Computed values

gaseous BH(NEt2), name: (diethylamido)hydridoboron / binary-encounter-Bethe (BEB) theory on G0W0 levels//ωB97X-D3(BJ) (remark: this method missed its lab check) / maximum total electron ionization cross section σ_max: 16.4 Å²
reaction Al(C2H5)* + H* → Al* + C2H6* on Al/Cu-terminated η2-CuAl(001) (axes b < c < a) / optB88-vdW//rev-vdW-DF2 (remark: this method puts whole depositions too far uphill) / ΔE_rxn (species adsorbed separately): -0.08 eV